Simulation summary

Na4VO4 (space group P-1, triclinic) by r2SCAN+U => hole eff. mass (23° from [1−1−1]) 17 mₑ, hole eff. mass (23° from [11−1]) 26 mₑ
Ni2Pt8Ge (space group C2/m, monoclinic) by hybrid DFT (HSE06) => calculated band gap 0.0 eV
Co2(PO4)Cl (space group C2/c, monoclinic) by r2SCAN+U shifted to the HSE06 gap => refractive index n (λ → ∞) 1.79, clamped-ion dielectric permittivity ε(∞) 3.19, real part of the complex refractive index at 589 nm 1.81, birefringence in the long-wavelength limit 0.047, Δn at 589 nm 0.050, V_d 43
Tb3FeGaS7 (space group P6_3, hexagonal) by r2SCAN shifted to the HSE06 gap (remark: 4f levels left out) => calculated onset energy in excess of the band gap E_g 0.37 eV, direct absorption onset at α = 10 μm⁻¹ 3.59 eV, absorption coefficient at 589 nm from direct transitions 0.00 per μm, ideal solar conversion efficiency of a 0.5 micron thick PV cell without phonon-assisted absorption 3.7 %
Ba2MnNpS5 (space group Cmc2_1, orthorhombic) by r2SCAN+rVV10 => E_form -2.0 eV/atom
AgBiSF2 (space group Cmcm, orthorhombic) by DFT (r2SCAN) => mean Bader basin volume V_Bader of Ag 27.8 Å3, mean Bader basin volume V_Bader of Bi 18.8 Å3, mean Bader basin volume V_Bader of S 23.8 Å3, mean Bader basin volume V_Bader of F 14.0 Å3
K2NdPmS4 (space group P2/m) by r2SCAN+rVV10 shifted to the HSE06 gap (remark: 4f levels left out) => direct absorption onset at α = 1 μm⁻¹ 3.60 eV, calculated onset energy in excess of the band gap E_g 0.48 eV, direct absorption onset at α = 10 μm⁻¹ 3.71 eV, absorption coefficient at 589 nm from direct transitions 0.00 per μm, ideal solar conversion efficiency of a 0.5 micron thick PV cell without phonon-assisted absorption 0.8 %
Tm4(Te4O10)(SO4)4 (space group P-1, triclinic) by DFT (r2SCAN) => stiffness coefficient c45 -1.0 GPa, stiffness coefficient c46 -0.5 GPa, stiffness coefficient c56 0.0 GPa
K2In2Te3 (space group C2/m, monoclinic) by r2SCAN+rVV10 => V_zz(In) -11.1 ×10²¹ V/m², In quadrupolar asymmetry parameter η_Q 0.01, absolute value of the nuclear quadrupole coupling constant of indium 208 MHz, highest ν_NQR(In) 34.6 MHz
HfPt2Cu (space group P4/mmm, tetragonal) by DFT (r2SCAN) => σ_abs/V for a small spherical nanoparticle in water at λ = 400–700 nm 12 μm²/μm³, σ_abs/V for a small spherical nanoparticle in water at λ = 700–1350 nm 6.0 μm²/μm³
V2Ni6Pd (space group C2/m, monoclinic) by DFT (r2SCAN) => V 3d PDOS at E_F (states/eV/V atom) 1.00, Ni 3d PDOS at E_F (states/eV/Ni atom) 0.69, Pd 4d PDOS at E_F (states/eV/Pd atom) 0.28
AgMnO4 (space group P2_1/c, monoclinic) by GW (G0W0@r2SCAN) => calculated E_g^dir 1.39 eV, QP weight at the VBM 0.65, quasiparticle renormalization factor Z at the CBM 0.63, calculated E_gap with SO coupling 1.38 eV, calculated lowest direct bandgap including spin-orbit interaction 1.38 eV
SbS (space group P-3m1), 121Sb Mössbauer spectrum by r2SCAN+rVV10 => mean isomer shift δ with respect to InSb -6.19 mm/s
AgCd2InS4 (space group I-42m, tetragonal) by r2SCAN+rVV10 => first-order pressure coefficient of the electronic gap 26.2 meV/GPa, calculated change in band gap per unit volumetric strain -1.64 eV, calculated slope of the minimum direct gap vs. ln(V/V_0) -1.64 eV, modulus of hydrostatic compression 62.7 GPa
Ge(BF4)2 (space group C2/m, monoclinic) by hybrid DFT (HSE06) => calculated E_g^dir 6.93 eV, calculated E_gap with SO coupling 6.86 eV
RbPbVBr6 (space group C2, monoclinic) by r2SCAN+U+rVV10 => mean atomic volume 36 Å3/atom
VS2 (space group P-6m2, hexagonal) by r2SCAN+rVV10 => net magnetization 0.0 μB per atom
MgAs2 (space group P2_1/c, monoclinic) by r2SCAN+rVV10 => modulus of hydrostatic compression 42.4 GPa
Mn2SnF6 (space group P-31m, trigonal) by r2SCAN+U => B_0 66 GPa
Y2InSe (space group Cmcm, orthorhombic) by r2SCAN+rVV10 => B_0 73 GPa
Zr2Fe12P7 (space group P-6) by DFT (r2SCAN) => ρλ product along the least favorable axis 325 ×10⁻¹⁶ Ω m²
PbYb2Se4 (space group Pnma, orthorhombic) by r2SCAN+rVV10 => Pb 6s electron count per atom (filled states) 1.9, DOS-weighted average of E − E_F over occupied Pb 6s states -6.94 eV, Pb 6p electron count per atom (filled states) 1.4, Yb 5d electron count per atom (filled states) 1.9, Yb 4f electron count per atom (filled states) 13.3, DOS-weighted average of E − E_F over occupied Yb 4f states -1.48 eV
C9H3N3 (space group C2/c, monoclinic) by r2SCAN+rVV10 shifted to the HSE06 gap => direct absorption onset at α = 1 μm⁻¹ 4.11 eV, calculated onset energy in excess of the band gap E_g 0.00 eV, direct absorption onset at α = 10 μm⁻¹ 4.19 eV, absorption coefficient at 589 nm from direct transitions 0.00 per μm, ideal solar conversion efficiency of a 0.5 micron thick PV cell without phonon-assisted absorption 0.0 %
K2EuWO4(PO4) (space group Ibca) by DFT (r2SCAN) => W 5d electron count per atom (filled states) 3.2, tungsten 5d band centre (filled states only, valence band top at zero) -3.75 eV, P 3p electron count per atom (filled states) 1.0, phosphorus 3p band centre (filled states only, valence band top at zero) -4.88 eV, O 2p electron count per atom (filled states) 4.9, oxygen 2p band centre (filled states only, valence band top at zero) -2.35 eV
ScIrGa (space group Pnma, orthorhombic) by DFT (r2SCAN) => ω_p 3.84 eV, root mean square (RMS) electron velocity on the Fermi surface 4.34 ×10⁵ m/s, ρ·λ 15.6 ×10⁻¹⁶ Ω m², smallest principal plasma frequency 2.40 eV, maximum plasma frequency 4.87 eV, product of bulk resistivity and mean free path (ρ_0λ) along the optimal axis 10.3 ×10⁻¹⁶ Ω m²
LaY2Al6 (space group P6/mmm, hexagonal) by DFT (r2SCAN) => ρλ product along the least favorable axis 22.3 ×10⁻¹⁶ Ω m²
US2Br2 (space group C2/m, monoclinic) by r2SCAN+rVV10 => CB effective mass m_n* within the layers 19 mₑ, electron effective mass for density of states calculations 11 mₑ, conduction-band effective DOS at 300 K 9.5e+20 cm^-3, energy separation to the next conduction band of the same spin 0.00 eV, m*_DOS,h 24 mₑ, N_V (300 K) 3e+21 cm^-3
Ca6Pd5Pt (space group Cmmm, orthorhombic) by DFT (r2SCAN) => E_form -0.7 eV/atom
Sr2CoSbO6 (space group P2_1/c, monoclinic) by r2SCAN+U shifted to the HSE06 gap => direct absorption onset at α = 1 μm⁻¹ 3.03 eV, calculated onset energy in excess of the band gap E_g 0.21 eV, direct absorption onset at α = 10 μm⁻¹ 3.29 eV, absorption coefficient at 589 nm from direct transitions 0.00 per μm, ideal solar conversion efficiency of a 0.5 micron thick PV cell without phonon-assisted absorption 4.3 %
TiCoP (space group Pnma, orthorhombic) by DFT (r2SCAN) => stiffness coefficient c11 388 GPa, stiffness coefficient c12 147 GPa, stiffness coefficient c13 126 GPa, stiffness coefficient c22 379 GPa, stiffness coefficient c23 151 GPa, stiffness coefficient c33 417 GPa
K2Co(C2O4)2·6H2O (space group P2_1/c, monoclinic) by r2SCAN+U+rVV10 => depth of the opposite-spin VBM below the overall VBM 0.10 eV, onset of opposite-spin states above the bottom of the conduction band 0.01 eV
SrMnHfN3 (space group P21/m) by DFT (r2SCAN) => largest local spin moment inside an integration sphere 2.54 μ_B